Computed values

gaseous Cu(nacnac)(OH2), name: aqua(N,N'-dimethyl-2,4-pentanediiminato)copper by binary-encounter-Bethe (BEB) theory on Hartree-Fock orbitals with an ωB97M-V threshold (remark: not checked against measurements) -> peak total electron-impact ionisation cross-section 26.6 Å², electron impact energy at maximum σ_ion 84 eV
θ-TaN(0001), with a full layer of NH in the places of the next N, surface N atom (bonded to 3 Ta, and to Hf of the adsorbate; level with the adsorbate-free surface's top heavy atom) beside the adsorbed product of the step N-H* + Hf(NMe2)4 → N-Hf(NMe2)3* + HNMe2, coverage 1.12 per nm² by RPBE ΔSCF on r2SCAN+rVV10 geometries (remark: its lab check passed, but had no case like this; an idealized termination; the program warned about the relaxation's electronic state; the slab is probably too thin, so it may be 0.4 eV off; the product may have lower forms) -> N 1s binding energy (referenced to the Fermi level, calibrated to one measured line) 395.66 eV, N 1s binding energy shift relative to the substrate peak -2.37 eV
β-Si3N4(0001) (NH2: 6.0 nm⁻², NH: 6.0 nm⁻²), band of the rock of NH2 bonded to Si (3 modes per cell) at the reacting site after the step N-H* + Hf(MeCp)2Me(OMe) → N-Hf(MeCp)2(OMe)* + CH4, lateral cell size 1.5 nm² by r2SCAN+rVV10 (remark: not checked against measurements; the product may have lower forms) -> IR intensity per cell with the field normal to the surface 2.9 km/mol
isolated W adatom on a pseudomorphic Au monolayer on Ru(0001) by transition-state theory on PBEsol with r2SCAN+rVV10's prefactor (remark: not checked against measurements; the adatom is metastable, as it's lower once it enters or rearranges the surface; functionals disagree on its spin; the added element's arrangement is assumed; the prefactor is assumed, and may be tenfold off) -> k_ex per path, adatom ↔ surface atom (T = 25 °C) 78000 s⁻¹, k_ex per path, adatom ↔ surface atom (T = 100 °C) 2.5e+06 s⁻¹, k_ex per path, adatom ↔ surface atom (T = 250 °C) 1.3e+08 s⁻¹, k_ex per path, adatom ↔ surface atom (T = 400 °C) 1.1e+09 s⁻¹
GaN:Sc (P6₃mc) with [Sc] = 6.1×10²⁰ cm⁻³ (1.39% of Ga sites), periodically doped with neutral impurities, r2SCAN cell parameters from before doping, excluding SOC by TASK on r2SCAN geometries (remark: the same calculation in HSE06 missed its lab check) -> calculated doping-induced band gap change between the host-like band edges 0.059 eV
gaseous AsH(NEtMe)2, name: bis(ethylmethylamino)arsine by CCSD(T)//ωB97X-D3(BJ) (remark: not checked against measurements) -> vertical ionisation energy (VIE) 7.69 eV
near-interface V_C at Al2O3/4H-SiC(0001), site bound to 4 Si in 4H-SiC, 1.4 Å from interface 1, where its (0001) silicon face meets Al2O3 by r2SCAN (remark: one site in one model; a metastable level in HSE06; the defect moves or rebonds away from this site; the same calculation in HSE06 missed its lab check) -> defect level (+2/+1) above E_V of 4H-SiC 1.64 eV, defect level (+1/0) above E_V of 4H-SiC 1.36 eV
octafluorocyclobutane adsorbed on amorphous HfO2 with 6.7 F per nm², molecularly adsorbed at 0.84 per nm² by rev-vdW-DF2//r2SCAN+rVV10 (remark: not checked against measurements; one small patch, and a learned potential made the glass; the surface is metastable, as it has a lower form) -> E_ad (negative values indicate attraction to the surface) -0.46 eV
wurtzite ZnO(10-10) bearing 11.9 F per nm² after fluorination, surface Zn atom (bonded to 3 F and O, and to Cl of the adsorbate; 1.4 Å below the adsorbate-free surface's top heavy atom) beside reacted AlCl3 (split into AlCl2 (on F and O) and Cl (on Zn)), adsorbed at an areal density of 0.75/nm² by PBEsol ΔSCF on r2SCAN+rVV10 geometries (remark: its lab check passed, but had no case like this; the surface is metastable, as it has a lower form; its calibration, in a metal, may not carry over; other products may be lower) -> Zn 2p3/2 BE (vs. E_vac of the adsorbate-free surface, one-point calibration to experiment) 1028.34 eV
H_O (one H on an O site) in amorphous In-Ga-Mg oxide with In:Ga:Mg = 1:1:1, two H–Ga bonds (1.60 Å, 2.16 Å), first O neighbour of H at 2.53 Å, defect in the 0 charge state by r2SCAN (remark: a learned potential made the glass) -> Bader charge of the hydrogen atom -0.47 e
ZrC [Fm-3m], interstitial Os by optB86b-vdW on r2SCAN geometries (remark: not checked against measurements) -> Os defect formation energy (reference: elemental bulk Os) 8.39 eV
Si [Fd-3m], interstitial Ru in the core of the full 60° dislocation, Burgers vector 1/2⟨110⟩, line along ⟨110⟩, glide plane (111), core structure: glide set, with a 5/7 ring and its core atoms paired along the line, one defect per 15.4 Å of line by HSE06 on r2SCAN geometries (remark: the same calculation in r2SCAN missed its lab check) -> defect–dislocation interaction energy at defect charge q = 0, with attraction counted as positive 0.98 eV
H-passivated Ge(110) (one H per top Ge atom) in which 2.2 H/nm² have been swapped for Cl, reaction H(surface) + HCl(g) → Cl(surface) + H2(g), lateral cell area of 1.36 nm² by r2SCAN+rVV10 (remark: this method missed its lab check on metals) -> mean energy of reaction for building up this coverage from zero -0.73 eV, average reaction energy from 0.7 per nm² to this coverage -0.72 eV
H on Mo3Si(110), Si-terminated and precovered with 17.7 H adatoms/nm², simulation cell of 1.35 nm² in the surface plane by r2SCAN+rVV10//rev-vdW-DF2 (remark: the same calculation in rev-vdW-DF2 missed its lab check on clean surfaces; the layer rearranges into a higher form than its reference, and a lower one may exist; an adsorbed state may be short-lived; the search may have missed a lower arrangement of the layer) -> H2(g)-referenced formation energy -0.07 eV, coverage-induced change in adsorption energy from the clean surface (positive if weaker) 0.08 eV
hydrolysis of the Si-Si bond in SiH(SiH3)2-SiH3 (a cluster model of silicon) in aqueous solution, neat H₂O, 6 added explicit H₂O, associative route other than the lowest-lying one located by ωB97M-V/C-PCM//B3LYP-D4 (remark: this method missed its lab check) -> overall free-energy barrier ΔG‡ (25 °C, largest climb from the reactants or any earlier minimum) 150.5 kJ mol⁻¹
amorphous In-Zn oxide (In:Zn = 1:5), In atom (bonded to 5 O at 2.07 to 2.26 Å), defect-free, quenched sample 6 by r2SCAN with semicore states (remark: such values missed their lab check, which had only other elements; a learned potential made the glass) -> ¹¹⁵In quadrupole coupling C_Q (eQV_zz/h) -169 MHz